Relaxed structures from a DFT study of randomly placed F atoms on N sites in ZrN (Fm-3m); 12.0 per 100 lattice sites, or 24% of the N sites

They can include metastable forms, forms that only their symmetry keeps from distorting, and reference structures, such as a clean host or a free molecule. Many lattices were held, and may come from another functional. Learned potentials proposed many of the starting structures, and made any amorphous part.

A periodic cell (25 F, 79 N and 104 Zr atoms), relaxed in PBEsol with the lattice free:
208
Lattice="7.0037 -9.2437 6.9676 -11.5928 -6.9165 -0.0582 4.6326 -7.0053 -11.6734" pbc="T T T"
F -0.726 -10.33 -10.782
F -2.758 -13.834 -9.724
N -4.647 -16.229 -9.471
N -4.6 -11.659 -9.393
Zr -2.379 -11.469 -9.437
N 2.328 -9.358 -9.396
N -2.336 -9.256 -9.364
N 4.551 -6.982 -9.358
Zr 2.453 -11.616 -9.337
Zr 4.674 -9.351 -9.337
Zr 0.049 -9.151 -9.251
Zr -4.855 -13.919 -9.228
Zr 0.272 -13.777 -9.177
Zr 2.346 -7.185 -9.173
F -1.383 -15.217 -8.277
Zr -2.291 -18.556 -7.161
N -0.015 -9.257 -7.199
Zr 4.623 -6.955 -7.167
N 0.021 -18.549 -7.138
Zr -4.713 -16.209 -7.126
Zr 0.184 -16.207 -7.063
N -6.961 -11.606 -7.096
Zr -4.641 -11.619 -7.063
N -2.338 -11.622 -7.081
Zr 0.067 -11.554 -7.067
N 6.956 -11.643 -7.091
Zr -2.387 -9.347 -7.127
Zr 2.374 -9.332 -7.149
Zr -0.002 -6.946 -7.091
N 2.366 -16.25 -7.038
N -4.653 -13.909 -7.039
Zr 2.392 -13.927 -7.007
N 4.665 -13.942 -7.029
Zr 6.964 -13.949 -7.015
N 0.099 -13.787 -7.022
N 2.397 -11.624 -7.009
Zr 4.65 -11.631 -7.039
N -4.589 -9.333 -7.002
N 4.643 -9.319 -6.954
N 2.353 -7.017 -6.958
Zr 2.336 -4.759 -6.977
Zr -2.296 -13.816 -6.872
Zr -0.039 -9.323 -5.153
F 4.851 -7.319 -4.972
Zr 0.025 -18.583 -4.885
N -2.343 -18.497 -4.889
Zr -0.024 -13.767 -4.928
Zr 9.282 -13.701 -4.882
Zr 6.998 -11.625 -4.947
Zr -6.908 -11.36 -4.896
Zr 0.127 -4.825 -4.891
N -0.021 -20.824 -4.753
Zr 2.278 -20.7 -4.752
Zr 4.518 -18.577 -4.809
F 7.591 -17.952 -4.767
Zr -2.476 -16.26 -4.813
Zr -4.463 -13.91 -4.753
F 2.802 -8.934 -4.805
N 0.026 -6.995 -4.795
N 2.293 -4.571 -4.778
Zr 0.064 -23.102 -4.709
N 2.349 -18.518 -4.745
N -4.618 -16.234 -4.733
Zr 2.403 -16.233 -4.7
N 4.598 -16.224 -4.725
Zr 6.739 -16.007 -4.74
N 2.355 -13.858 -4.721
Zr 4.645 -13.856 -4.716
N 6.99 -13.87 -4.672
Zr 2.293 -11.721 -4.696
N -4.666 -11.606 -4.718
Zr -2.343 -11.603 -4.72
N -0.027 -11.595 -4.749
N 4.659 -11.65 -4.703
Zr 4.87 -9.526 -4.668
N -6.935 -9.234 -4.699
Zr -2.25 -7.303 -4.671
N -4.597 -6.966 -4.692
Zr 2.186 -6.807 -4.687
F 9.3 -16.075 -4.601
N -2.252 -13.88 -4.646
Zr -4.692 -9.289 -4.642
Zr -9.099 -9.294 -4.43
F -0.88 -17.073 -3.589
F 0.6 -15.228 -3.587
F 3.949 -5.889 -3.527
F -0.911 -3.592 -3.536
F 1.082 -9.692 -3.419
F -0.977 -8.693 -3.378
F 9.393 -14.275 -2.723
Zr -2.313 -18.493 -2.572
F 6.811 -11.533 -2.614
N 7.06 -16.209 -2.467
Zr -4.587 -7.012 -2.468
Zr 0.16 -20.853 -2.446
Zr 2.45 -18.591 -2.405
Zr 4.681 -16.284 -2.38
N 4.65 -13.952 -2.415
N -4.719 -13.869 -2.414
Zr -2.506 -13.698 -2.392
N 2.251 -11.669 -2.37
Zr -4.607 -11.585 -2.376
Zr 4.466 -11.614 -2.423
N -2.331 -11.539 -2.38
N -4.687 -9.333 -2.375
N -6.99 -6.941 -2.371
N 2.473 -16.302 -2.298
Zr -4.7 -16.091 -2.332
Zr 2.482 -13.96 -2.321
Zr 6.855 -14.009 -2.342
Zr 0.016 -11.33 -2.337
N -9.266 -9.307 -2.299
N 4.678 -9.319 -2.329
Zr -6.945 -9.209 -2.3
N 2.253 -7.127 -2.301
N -2.322 -6.913 -2.345
Zr 2.366 -4.73 -2.309
F -0.137 -13.474 -2.189
Zr -0.005 -7.028 -2.215
Zr -2.38 -4.67 -2.17
Zr -2.506 -9.281 -2.12
Zr 0.006 -2.158 -2.111
Zr 0.344 -16.53 -1.99
F -1.466 -15.471 -1.984
Zr 2.506 -9.335 -1.968
Zr 4.65 -7.149 -2.018
Zr 7.015 -11.625 -0.305
Zr 4.669 -13.94 -0.208
Zr -4.716 -9.418 -0.185
Zr -6.774 -6.902 -0.234
Zr -4.613 -4.868 -0.231
N 2.302 -14 -0.071
Zr -4.6 -13.939 -0.078
N 7.006 -13.928 -0.062
Zr 2.214 -11.668 -0.149
Zr -9.307 -9.486 -0.12
N -7.061 -9.344 -0.083
N -7.116 -4.726 -0.119
Zr 0.223 -18.586 -0.041
N -4.577 -16.259 0.01
Zr 2.461 -16.248 0.035
N 4.709 -16.196 -0.048
Zr -2.329 -16.096 0.006
N -2.287 -13.873 -0.045
Zr -6.947 -11.637 0.027
N -4.646 -11.618 -0.035
Zr -2.332 -11.581 -0.032
N -0.007 -11.621 -0.021
Zr -2.182 -6.985 -0.016
N 0.047 -6.994 0.036
Zr 2.308 -6.976 0.019
F -9.232 -6.912 0.019
N -2.295 -4.713 0.028
N 2.32 -4.722 0.001
Zr -2.086 -2.565 0.022
N 0.068 -16.244 0.084
Zr 0.029 -13.91 0.128
N -2.422 -9.278 0.086
Zr 0.01 -9.31 0.132
Zr 4.732 -9.316 0.115
N 4.667 -7.043 0.113
Zr 0.036 -4.707 0.088
N 0.066 -2.334 0.075
N 2.358 -9.33 0.173
F -2.155 -18.5 0.257
F -5.51 -7.946 1.165
F 3.752 -12.537 1.256
F 7.471 -11.655 1.805
Zr -7.17 -9.403 2.09
N -2.29 -16.267 2.227
F 4.737 -14.367 2.248
N -6.934 -11.571 2.243
F -4.432 -9.651 2.221
Zr 0.035 -16.236 2.296
Zr -4.584 -16.101 2.31
Zr 2.244 -14.048 2.271
N -4.606 -13.944 2.3
Zr -2.277 -13.917 2.312
N 0.05 -13.889 2.314
Zr -4.62 -11.817 2.264
N -2.406 -11.585 2.299
Zr -0.245 -11.574 2.32
F 1.912 -11.613 2.335
Zr -2.177 -9.232 2.312
Zr -0.004 -6.982 2.339
N 2.326 -6.971 2.347
N -2.241 -6.915 2.341
N 0.045 -4.68 2.347
N 0.049 -9.287 2.377
Zr 2.33 -9.154 2.396
N 4.661 -9.191 2.401
Zr 4.637 -6.963 2.352
Zr 2.326 -4.674 2.351
Zr 4.719 -11.299 2.682
Zr -2.317 -16.196 4.458
N 2.402 -13.936 4.538
Zr -4.602 -13.88 4.647
N -2.285 -13.894 4.62
Zr 0.051 -13.874 4.6
Zr -2.341 -11.56 4.62
N 0.011 -11.594 4.581
Zr 0.006 -9.295 4.641
Zr 4.685 -9.181 4.595
N 4.662 -6.891 4.622
N -4.577 -16.106 4.67
Zr 2.427 -11.527 4.659
N 2.341 -9.22 4.705
N 4.687 -11.434 4.847

A periodic cell (25 F, 79 N and 104 Zr atoms), relaxed in PBEsol with the lattice free:
208
Lattice="-11.6335 -0.0026 -6.8413 -4.7101 9.2568 9.2197 4.7255 9.2834 -9.2386" pbc="T T T"
N -6.96 9.192 -13.812
Zr -4.883 9.073 -13.717
N 0.059 9.265 -11.586
Zr -4.629 6.802 -11.496
Zr -7.098 9.279 -11.471
Zr -9.24 11.453 -11.506
Zr -9.235 6.933 -11.439
N -6.92 6.934 -11.4
Zr -2.105 9.212 -11.392
N -6.897 11.559 -11.443
Zr -4.617 11.631 -11.373
F -8.931 13.798 -11.404
F -4.82 9.141 -11.306
Zr 0.047 9.346 -9.385
F -6.707 4.43 -9.191
Zr -9.427 4.638 -9.184
N -9.268 6.92 -9.155
N -4.643 7.001 -9.211
Zr -2.304 7.004 -9.236
Zr -6.939 7.126 -9.166
N -6.926 9.268 -9.177
N -2.267 9.256 -9.195
N 2.331 9.313 -9.212
N -9.26 11.619 -9.186
Zr -6.981 11.554 -9.162
N -4.654 11.575 -9.156
N -7.011 13.869 -9.221
Zr -9.231 9.26 -9.11
Zr -2.3 11.451 -9.138
Zr -4.597 9.275 -8.99
Zr -9.335 13.922 -9.021
F 0.316 9.53 -7.178
N -6.876 2.434 -6.982
Zr -2.458 9.309 -6.97
N 2.404 11.598 -6.952
Zr -9.261 2.479 -6.897
Zr -2.592 4.433 -6.947
Zr -11.593 4.628 -6.897
N -9.255 4.644 -6.904
N -4.73 4.593 -6.938
Zr -9.278 6.939 -6.9
N -6.982 6.947 -6.897
Zr -4.728 6.932 -6.887
N 2.4 6.986 -6.921
N -9.285 9.261 -6.857
Zr -6.974 9.282 -6.866
Zr 2.56 9.307 -6.937
N -7.022 11.58 -6.873
Zr -4.755 11.606 -6.863
Zr 0.058 11.752 -6.916
N -9.338 13.842 -6.856
Zr -6.963 13.87 -6.874
Zr -9.14 16.014 -6.888
Zr -6.931 4.655 -6.762
N -11.598 6.924 -6.812
Zr 0.232 7.278 -6.847
N -4.671 9.278 -6.828
Zr -9.351 11.554 -6.846
N -4.749 13.921 -6.827
N -6.927 16.215 -6.814
F -11.631 16.328 -6.807
Zr -2.575 13.978 -6.72
F -1.277 5.963 -6.528
F -8.257 0.899 -5.7
Zr -2.281 11.692 -4.862
F -2.719 9.349 -4.77
Zr -6.865 2.452 -4.68
Zr -2.36 6.798 -4.701
Zr -11.347 6.851 -4.657
Zr -6.955 6.931 -4.705
Zr -9.254 9.257 -4.716
N 0.173 11.718 -4.685
N -4.612 2.366 -4.62
N -11.604 4.615 -4.565
Zr -9.265 4.633 -4.563
N -6.913 4.634 -4.611
N -2.297 4.615 -4.633
Zr -4.604 4.667 -4.583
N 2.304 4.651 -4.638
N -9.152 6.897 -4.608
N 0.187 6.89 -4.637
N -4.618 6.994 -4.566
Zr 0.251 9.226 -4.553
Zr -4.88 9.292 -4.564
N 2.364 9.264 -4.62
N -9.328 11.59 -4.594
Zr -7.037 11.605 -4.581
N -11.652 13.888 -4.582
Zr -9.39 13.901 -4.611
N -7.014 13.889 -4.564
Zr -7.25 16.04 -4.555
N -9.457 16.147 -4.625
Zr -11.651 2.284 -4.537
Zr 0.013 4.685 -4.475
N -7.078 9.261 -4.511
Zr -11.663 11.602 -4.537
N -4.631 11.555 -4.547
Zr -4.679 13.711 -4.545
N -2.428 13.919 -4.495
F -4.848 16.208 -4.546
Zr -0.252 13.916 -4.391
Zr -11.684 16.176 -4.364
F -8.114 1.083 -3.441
F -1.343 8.157 -3.336
F -1.364 10.424 -3.253
F -10.502 8.142 -3.017
Zr -9.379 11.781 -2.461
Zr -6.919 4.449 -2.417
F -7.095 7.485 -2.363
Zr 0.212 11.626 -2.368
Zr -11.717 13.857 -2.366
Zr -0.029 16.236 -2.364
Zr -4.596 2.334 -2.311
N -2.311 2.334 -2.32
Zr 0.028 2.318 -2.304
Zr -11.415 4.433 -2.281
N -4.605 4.627 -2.333
Zr -2.287 4.588 -2.31
N 0.038 4.66 -2.312
Zr 0.108 6.936 -2.272
N -4.671 9.284 -2.261
Zr -4.837 11.616 -2.267
N -7.102 11.696 -2.251
N -9.388 13.889 -2.252
N -4.676 13.927 -2.283
N -6.958 16.253 -2.277
N -2.35 16.31 -2.285
N -9.191 4.458 -2.194
Zr -9.147 6.532 -2.217
F -12.193 6.609 -2.225
Zr -4.663 6.946 -2.23
Zr -11.923 9.475 -2.219
Zr -6.837 9.586 -2.223
N -11.675 11.621 -2.183
Zr -6.999 13.92 -2.232
N -0.071 13.87 -2.247
Zr -2.381 14.141 -2.229
F -2.611 11.925 -2.079
Zr -4.667 16.24 -2.125
F -9.097 9.614 -1.96
Zr -2.563 9.159 -1.948
Zr -4.434 4.66 -0.186
N -2.236 4.64 -0.059
F -9.585 11.607 -0.118
Zr -4.678 13.939 -0.102
Zr -0.234 0.249 -0.016
N -4.721 2.372 0.033
Zr -2.4 2.369 -0.004
N -0.01 2.352 -0.026
N -9.354 6.897 -0.004
Zr -2.324 6.948 0.03
Zr -14.044 9.246 -0.021
N -11.658 9.205 -0.045
N -7.073 9.288 -0.003
Zr -0.023 9.273 0.041
N -0.05 11.546 -0.04
Zr -0.074 13.701 -0.031
N -2.387 13.888 0.038
Zr -9.125 14.079 0.036
Zr -2.52 16.227 0.028
F -6.94 4.51 0.087
Zr -9.501 4.592 0.089
N -4.733 6.885 0.082
N -14.068 6.955 0.094
Zr -7.023 7.061 0.114
Zr -4.738 9.233 0.068
Zr -11.916 11.389 0.073
N -14.088 11.592 0.074
Zr -6.843 11.63 0.063
N -4.657 11.634 0.075
N -6.914 13.95 0.07
N -4.709 16.274 0.101
Zr -11.749 6.912 0.167
Zr -9.349 9.083 0.181
N -2.401 9.244 0.159
Zr -2.364 11.564 0.195
F -5.22 4.618 1.843
Zr -2.108 4.474 2.099
Zr -9.388 6.906 2.197
Zr -11.509 9.24 2.176
F -4.455 13.604 2.235
N -7.061 6.953 2.333
Zr -4.904 7.085 2.333
Zr -7.093 9.288 2.318
Zr -4.716 11.367 2.347
N -7.015 11.55 2.339
N -2.424 11.613 2.345
Zr -2.189 13.926 2.293
F -14.526 8.811 2.43
N -9.354 9.196 2.405
N -4.774 9.219 2.376
Zr -2.441 9.368 2.351
Zr -9.373 11.535 2.43
F -1.971 6.906 2.49
F -3.621 5.433 3.276
Zr -6.969 6.954 4.643
N -2.444 9.233 4.633
N -7.029 9.296 4.638
Zr -7.006 11.618 4.616
N -4.723 11.638 4.602
Zr -2.421 11.628 4.592
N -4.87 7.019 4.685
F -11.279 8.82 4.656
Zr -4.764 9.306 4.691
Zr -9.187 9.454 4.651
Zr -2.71 7.025 4.757
Zr -7.078 9.257 6.95
N -4.749 9.251 7

A periodic cell (25 F, 79 N and 104 Zr atoms), relaxed in PBEsol with the lattice free:
208
Lattice="-0.0034 -9.3273 9.2503 -4.6352 9.3428 9.2676 -13.9162 -2.341 -2.3168" pbc="T T T"
Zr -6.876 -2.008 -0.268
Zr -11.591 -2.287 0.019
Zr -9.266 -0.142 0.027
N -11.598 -0.015 0.001
Zr -13.864 -4.652 0.063
N -13.876 -2.349 0.052
N -9.187 -2.349 0.058
N -2.314 -0.001 0.083
Zr -13.916 -0.07 0.196
Zr -4.668 0.007 0.194
F -5.921 -1.248 1.668
N -13.862 -4.666 2.343
Zr -11.553 -4.452 2.332
Zr -13.898 -2.347 2.344
N -11.61 -2.274 2.335
Zr -9.388 -2.284 2.337
Zr -11.556 -0.017 2.32
Zr -2.212 0.03 2.325
N -9.329 0.082 2.292
Zr -7.176 0.307 2.274
Zr -13.859 2.297 2.303
N -2.274 2.26 2.307
N -9.212 -4.567 2.357
N -2.227 -2.318 2.389
N -13.889 -0.053 2.354
Zr -4.345 -2.394 2.452
Zr -9.327 2.401 2.533
Zr -6.922 -4.865 2.599
F -7.232 -2.66 2.83
Zr -6.964 2.296 4.546
N -13.903 -6.966 4.632
N -9.299 -6.888 4.624
Zr -13.858 -4.686 4.606
N -11.584 -4.622 4.585
Zr -9.383 -4.627 4.611
Zr -0.167 -4.598 4.633
N -13.876 -2.32 4.61
Zr -11.56 -2.261 4.643
N -9.244 -2.275 4.623
N -4.654 -2.263 4.647
N -16.15 -0.018 4.585
Zr -13.936 0.041 4.593
N -11.608 0.009 4.611
Zr -9.326 0.049 4.649
Zr -16.25 2.298 4.578
N -13.939 2.265 4.595
Zr -11.633 2.284 4.588
Zr -2.323 2.251 4.617
Zr -13.979 4.44 4.626
Zr -4.498 -4.556 4.73
N -2.33 -4.584 4.676
Zr -2.279 -2.25 4.716
N -2.271 0.001 4.652
Zr -4.545 0.072 4.749
N -9.317 2.379 4.662
N -4.676 2.364 4.683
Zr -11.614 -6.966 4.794
F -7.004 -4.117 4.77
Zr -6.946 -1.869 4.808
N -16.234 4.729 4.768
Zr -11.616 4.788 6.748
Zr -9.223 -6.867 6.788
Zr -11.557 -4.6 6.772
Zr -13.81 -2.326 6.77
N -13.856 0.033 6.848
Zr -9.515 2.445 6.759
F -13.982 -9.269 6.93
Zr -11.411 -9.337 6.948
N -9.284 -9.237 6.937
Zr -7.121 -9.235 6.897
Zr -13.69 -6.772 6.938
N -9.247 -4.614 6.934
Zr -2.293 -4.627 6.91
N -16.132 -2.356 6.943
N -11.55 -2.326 6.943
Zr -9.264 -2.347 6.871
Zr -4.63 -2.288 6.886
N -2.25 -2.269 6.945
Zr -11.6 -0.019 6.913
N -9.278 -0.011 6.891
Zr -2.323 0.042 6.941
Zr -13.777 2.391 6.886
N -11.626 2.383 6.909
Zr -4.424 2.423 6.88
F -6.75 2.49 6.861
N -13.935 4.731 6.95
N -4.704 4.732 6.925
Zr -9.274 6.888 6.885
N -2.302 -6.967 7.026
N -11.492 -6.945 7.015
N -6.938 -6.931 6.973
Zr -4.629 -6.736 6.96
N -4.622 -4.56 7.008
N -13.835 -4.548 6.952
N -6.936 -2.272 6.96
Zr -16.017 -0.243 6.974
N -4.597 0.087 6.991
N -9.292 4.673 7.001
Zr -6.96 4.872 6.995
Zr -16.216 4.954 6.952
Zr -18.538 6.891 7.034
Zr -4.641 7.01 6.958
Zr -6.932 -4.609 7.103
Zr -6.882 -0.019 7.107
Zr -13.891 7.032 7.128
F -16.013 2.776 7.244
F -8.367 1.812 8.395
F -3.407 3.558 8.645
F -12.036 4.285 8.81
Zr -9.202 -0.222 9.031
Zr -13.983 0.264 9.029
F -15.756 -4.155 9.13
Zr -2.134 -2.103 9.082
N -6.998 -9.182 9.155
N -13.931 -7.205 9.202
Zr -11.79 -7.216 9.245
F -1.864 -5.108 9.224
Zr -13.816 -4.975 9.237
Zr -9.117 -4.497 9.231
N -9.243 -2.38 9.227
Zr -11.427 -2.147 9.231
N -11.622 -0.038 9.236
N -13.971 2.452 9.219
F -9.991 3.153 9.211
N -9.158 7.127 9.188
Zr -2.569 -7.19 9.295
Zr -6.804 -6.986 9.257
N -4.691 -6.978 9.264
F -9.4 -6.906 9.295
F -11.501 -4.81 9.326
Zr -4.808 -4.677 9.323
N -6.963 -4.642 9.292
Zr -7.002 -2.284 9.294
Zr -16.441 -2.097 9.253
Zr -4.618 0.035 9.281
N -16.274 0.077 9.275
Zr -11.825 2.125 9.27
N -16.267 4.687 9.291
Zr -14.107 4.726 9.329
N -6.938 4.759 9.29
Zr -4.833 4.893 9.331
Zr -9.043 4.989 9.314
Zr -6.916 7.126 9.268
N -4.601 7.054 9.323
F -13.714 -2.719 9.408
N -6.924 0.017 9.358
Zr -16.194 2.321 9.382
Zr -6.716 2.387 9.531
F -11.036 5.65 10.185
F -3.236 -3.431 10.278
F -9.654 1.185 10.436
F -14.098 -0.782 10.824
N -11.581 -2.524 11.38
N -11.59 -7.026 11.494
Zr -2.195 -4.959 11.547
N -13.921 -4.787 11.52
N -9.351 -4.688 11.491
Zr -7.027 -4.654 11.53
Zr -6.837 0.017 11.493
Zr -11.467 0.101 11.512
N -7.024 -6.881 11.557
N -4.828 -4.714 11.628
Zr -9.268 -2.403 11.602
N -16.168 -2.336 11.556
N -6.999 -2.295 11.607
Zr -16.25 -0.112 11.6
N -4.641 0.004 11.621
N -11.551 2.372 11.554
Zr -13.775 2.516 11.605
Zr -6.88 4.682 11.623
N -4.571 4.734 11.617
Zr -4.676 -6.899 11.657
Zr -13.887 -2.675 11.697
Zr -4.849 -2.37 11.732
N -6.952 2.348 11.672
F -16.426 2.475 11.664
N -9.21 4.741 11.684
Zr -11.618 -4.728 11.754
Zr -4.62 2.415 11.753
Zr -16.213 -4.524 11.878
Zr -9.233 2.546 11.938
F -3.032 -3.4 12.657
F -12.887 -1.019 12.8
Zr -11.434 -2.339 13.838
Zr -9.392 -0.009 13.823
N -11.611 -4.605 13.878
Zr -9.305 -4.634 13.885
Zr -4.618 -4.604 13.914
Zr -7.042 -2.356 13.914
N -9.279 -2.306 13.878
Zr -16.419 -2.207 13.928
Zr -4.499 0.012 13.907
N -16.254 0.085 13.932
Zr -11.502 2.252 13.946
N -4.741 -2.212 13.975
Zr -14.035 0.319 13.954
N -4.603 2.415 13.954
Zr -6.943 2.521 13.974
F -14.109 -2.541 14.064
F -7.024 0.043 14.133
N -9.187 2.327 14.057
N -11.625 -2.237 16.077
Zr -4.631 2.452 16.073
N -16.217 -2.216 16.199
N -6.971 -2.191 16.215
F -9.098 0.104 16.219
N -4.642 0.104 16.277
Zr -6.749 0.081 16.434

A periodic cell (25 F, 79 N and 104 Zr atoms), relaxed in PBEsol with the lattice free:
208
Lattice="-0.009 -9.3181 9.2561 -4.632 9.3394 9.282 -13.8985 -2.3427 -2.3138" pbc="T T T"
Zr -6.868 -2.009 -0.28
Zr -11.569 -2.291 0.019
Zr -9.255 -0.148 0.024
N -11.584 -0.023 0.002
Zr -13.843 -4.654 0.063
N -9.172 -2.355 0.058
N -13.854 -2.347 0.051
N -2.309 0.001 0.078
Zr -13.897 -0.067 0.199
Zr -4.661 0.005 0.184
F -5.915 -1.252 1.651
N -13.839 -4.662 2.345
Zr -11.532 -4.445 2.331
Zr -13.882 -2.343 2.343
N -11.592 -2.271 2.337
Zr -9.365 -2.283 2.34
Zr -11.541 -0.018 2.323
Zr -2.208 0.033 2.322
N -9.313 0.082 2.281
Zr -7.159 0.306 2.271
Zr -13.845 2.299 2.307
N -2.271 2.263 2.303
N -9.205 -4.575 2.365
N -2.227 -2.314 2.388
N -13.873 -0.05 2.357
Zr -4.348 -2.377 2.471
Zr -9.313 2.399 2.52
Zr -6.929 -4.889 2.577
F -7.207 -2.679 2.836
Zr -6.944 2.287 4.541
N -13.888 -6.962 4.639
N -9.292 -6.881 4.632
Zr -13.84 -4.679 4.61
N -11.569 -4.614 4.597
Zr -9.373 -4.624 4.62
Zr -0.16 -4.594 4.63
N -13.856 -2.318 4.613
Zr -11.543 -2.257 4.646
N -9.228 -2.283 4.625
N -16.147 -0.015 4.588
Zr -13.92 0.041 4.603
N -11.594 0.01 4.613
Zr -9.31 0.04 4.632
Zr -16.239 2.297 4.581
N -13.926 2.259 4.609
Zr -11.611 2.284 4.598
Zr -2.326 2.255 4.619
N -9.298 2.367 4.634
Zr -13.958 4.428 4.631
N -2.323 -4.578 4.67
N -4.64 -2.268 4.657
Zr -2.272 -2.245 4.716
N -2.266 0.006 4.654
Zr -4.535 0.07 4.747
N -4.669 2.359 4.681
Zr -11.605 -6.961 4.802
Zr -4.487 -4.554 4.75
F -6.976 -4.144 4.765
Zr -6.933 -1.888 4.807
N -16.212 4.722 4.781
Zr -9.459 2.398 6.725
Zr -9.219 -6.864 6.798
Zr -11.545 -4.581 6.793
Zr -13.793 -2.323 6.776
Zr -11.582 4.763 6.751
F -13.97 -9.273 6.943
N -9.276 -9.235 6.944
Zr -7.114 -9.232 6.901
Zr -13.674 -6.76 6.946
N -9.238 -4.604 6.942
Zr -2.285 -4.626 6.908
N -13.833 -4.546 6.945
N -11.532 -2.311 6.932
Zr -9.247 -2.328 6.878
Zr -4.622 -2.284 6.89
N -2.246 -2.266 6.945
N -13.841 0.032 6.861
Zr -11.579 -0.014 6.912
N -9.231 0.045 6.896
Zr -2.32 0.049 6.941
Zr -13.734 2.381 6.907
N -11.58 2.37 6.934
Zr -4.439 2.425 6.885
N -4.7 4.735 6.927
Zr -9.26 6.879 6.892
Zr -11.405 -9.337 6.954
N -2.298 -6.965 7.02
N -11.48 -6.938 7.022
N -6.935 -6.923 6.986
Zr -4.624 -6.732 6.964
N -4.616 -4.555 7.023
N -16.114 -2.348 6.951
N -6.925 -2.286 6.965
Zr -16.008 -0.238 6.98
N -4.585 0.086 6.991
F -6.892 2.385 6.953
N -9.274 4.633 7.034
N -13.907 4.717 6.961
Zr -16.193 4.937 6.965
Zr -6.954 4.862 7.007
Zr -18.513 6.882 7.046
Zr -4.64 7.005 6.963
Zr -6.926 -4.599 7.112
Zr -6.86 -0.036 7.086
Zr -13.872 7.017 7.139
F -15.964 2.759 7.252
F -8.619 1.991 8.621
F -3.401 3.573 8.642
F -11.992 4.277 8.804
Zr -9.208 -0.197 9.021
Zr -13.966 0.245 9.043
F -15.731 -4.155 9.119
Zr -2.14 -2.091 9.082
N -6.997 -9.17 9.159
N -13.917 -7.175 9.211
F -1.864 -5.095 9.223
Zr -13.769 -4.927 9.235
Zr -9.107 -4.479 9.237
N -9.242 -2.363 9.234
Zr -11.424 -2.151 9.229
N -11.605 -0.028 9.25
N -13.95 2.436 9.228
N -9.15 7.127 9.186
Zr -11.78 -7.213 9.253
Zr -2.562 -7.181 9.296
Zr -6.8 -6.976 9.265
N -4.687 -6.971 9.268
F -9.384 -6.892 9.291
Zr -4.801 -4.671 9.33
N -6.954 -4.625 9.297
Zr -7 -2.257 9.296
Zr -16.431 -2.102 9.258
Zr -4.621 0.045 9.28
N -16.254 0.065 9.287
N -6.946 0.06 9.323
Zr -11.809 2.126 9.302
N -16.238 4.676 9.307
Zr -14.075 4.711 9.346
N -6.953 4.763 9.297
Zr -4.84 4.887 9.335
Zr -9.052 4.999 9.303
N -4.596 7.048 9.331
Zr -6.912 7.128 9.286
F -11.417 -4.906 9.372
F -13.805 -2.628 9.426
Zr -16.178 2.309 9.388
Zr -6.728 2.382 9.491
F -10.072 3.25 9.781
F -11.029 5.663 10.201
F -3.231 -3.423 10.278
F -9.599 1.023 10.619
F -14.039 -0.719 10.902
N -11.574 -2.496 11.391
N -11.585 -7.016 11.504
N -13.919 -4.783 11.53
N -9.341 -4.676 11.504
Zr -7.02 -4.643 11.536
Zr -6.844 0.045 11.474
Zr -11.492 0.061 11.543
N -7.017 -6.873 11.56
Zr -2.204 -4.947 11.555
N -4.82 -4.704 11.634
Zr -9.258 -2.403 11.615
N -16.15 -2.333 11.564
N -6.997 -2.279 11.615
Zr -16.239 -0.112 11.613
N -4.658 0.014 11.63
N -11.571 2.322 11.626
Zr -13.778 2.504 11.626
Zr -6.879 4.684 11.63
N -4.575 4.736 11.621
Zr -4.675 -6.891 11.66
Zr -13.884 -2.665 11.701
Zr -4.851 -2.355 11.735
N -6.969 2.361 11.66
Zr -4.629 2.422 11.747
F -16.385 2.515 11.674
N -9.203 4.778 11.749
Zr -11.613 -4.715 11.758
Zr -16.205 -4.52 11.893
Zr -9.257 2.578 11.938
F -3.028 -3.379 12.657
F -12.886 -1.048 12.872
N -11.597 -4.606 13.884
Zr -9.283 -4.638 13.904
Zr -4.634 -4.597 13.92
Zr -11.418 -2.357 13.858
N -9.273 -2.309 13.886
Zr -7.042 -2.344 13.921
Zr -16.398 -2.204 13.945
Zr -9.376 -0.013 13.858
Zr -4.498 0.019 13.916
N -4.744 -2.204 13.981
N -16.247 0.088 13.952
Zr -14.034 0.324 13.982
Zr -11.497 2.237 13.979
N -4.613 2.408 13.957
Zr -6.95 2.524 13.972
F -14.096 -2.581 14.088
F -6.981 0.059 14.136
N -9.191 2.327 14.074
N -11.617 -2.244 16.089
Zr -4.629 2.455 16.082
N -16.204 -2.223 16.218
N -6.965 -2.193 16.228
F -9.096 0.124 16.268
N -4.641 0.108 16.289
Zr -6.747 0.083 16.45
